Computed values

According to PBEsol ΔSCF on r²SCAN geometries, P on S's site in 2H-MoS2 (space group P63/mmc) (2H polytype, at the measured lattice, charge -1, atom: S with 3 Mo at 2.39 Å, 3.2 Å from the defect) (remark: such values missed their lab check, which had only other elements) has an E_B(S 2p) − E_B(S 2p, perfect crystal) of -0.46 eV. According to r²SCAN ΔSCF, titanium replacing tungsten (Ti_W) in 2H-tungsten disulfide (2H polytype, at the measured lattice, charge -2, atom: S with 1 Ti at 2.40 Å and 2 W at 2.40 Å, 2.4 Å from the defect) (remark: such values missed their lab check, which had only other elements) has an E_B(S 2p) − E_B(S 2p, perfect crystal) of -1.48 eV, an initial-state contribution to the S 2p core-level shift relative to the perfect crystal of -1.46 eV and a final-state term of the S 2p CLS (referenced to the defect-free bulk) of -0.02 eV.